DFT results

When a (110)-oriented orthorhombic MgVO₃ surface in Cmcm (18.6 Å film) is calculated with DFT-LDA, the net magnetization is 0.20 μB/atom.
When Sn substituting for Al in SrAl2Te4 in Cccm (1 in 8) is calculated with r²SCAN, the a-axis lattice constant is 6.866 Å, the b is 11.83 Å, the lattice parameter c is 11.90 Å, the average of the 4 shortest interatomic distances from the doping site is 2.906 Å and the change in cell volume per atom is 1.391 %.
When the (101) surface of CaCu4Zn2 in I4/mmm (11.7 Å film) is calculated with r²SCAN, the average nearest-neighbour interatomic distance is 2.479 Å, the slab thickness d between the centres of the outermost atoms is 9.956 Å and the shortest interatomic contact is 2.348 Å.
We ran MACE-MPA-0 (machine-learned potential) on tetragonal Y₂FeAl₅Ga in I4mm and found that its isotropic shear modulus μ (Hill approximation) is 52.88 GPa, its Young's modulus (Voigt–Reuss–Hill average) is 130.3 GPa, its highest Γ-point phonon frequency of the simulation cell is 348.4 cm-1, its Y₂FeGa₆–Y₂FeAl₆ mixing energy (Fm3̄m endmembers as reference) is 2.339 meV per atom and its ν (Hill average) is 0.232.
When a (111)-oriented cubic VCo₃ surface in Pm3̄m (8.0 Å film) is calculated with GGA-PBEsol (remark: doubtful), the E_vac − EF is 5.18 eV.
We ran GGA-PBEsol on a neutral Cu_Se center (next to 2 Cu and 2 Pd) in orthorhombic PdCu₂Se₄ in Imma (28-atom cell) and found that its electronic density of states near the Fermi level (within about 0.4 eV) is 0.606 states/eV per atom.
We ran r²SCAN on the (11-20) surface of NaMgCuF6 in P312 (5.1 Å film) (remark: doubtful: the run may have ended in a false, metastable or unconverged electronic or spin state) and found that its calculated Eg is 0.88 eV.
When orthorhombic SrMg₂Pt in Cmcm is calculated with PET-MAD-S 1.6 (machine-learned potential), the ΔHf is -0.65 eV per atom.